Calculated properties

We ran r2SCAN with spin–orbit coupling on positive charge carriers (holes) in copper aluminum ditelluride [Pm] (remark: The undoped crystal's own electrons and holes change the coefficient by 10 μV/K or more up to 10¹⁸ per cm³ at 900 K, and the second set's often at heavier doping and lower temperature too. Those values hang on the gap, and on giving electrons and holes the same relaxation time. r2SCAN usually makes a gap too narrow. HSE06 gives these bands a gap of 1.30 eV) and found that its highest power factor over relaxation time (300 K) is 7.2 ×10¹⁰ W/(m K² s), its highest power factor over relaxation time (600 K) is 26 ×10¹⁰ W/(m K² s) and its highest power factor over relaxation time (900 K) is 51 ×10¹⁰ W/(m K² s).